DFT results

When orthorhombic intermetallic Pd3InSn2 [#63] is calculated with r2SCAN, the heat of formation is -0.5 eV per atom. We ran r2SCAN on orthorhombic lithium lanthanum germanide Li8La7Ge10 [#65] and found that its heat of formation is -0.8 eV per atom. We ran r2SCAN+U on BaNdCo2O5 [P4/mmm] and found that its heat of formation is -2.3 eV per atom. When Rb3La2CeS6 [C2/m] is calculated with r2SCAN+rVV10, the heat of formation is -2.2 eV per atom.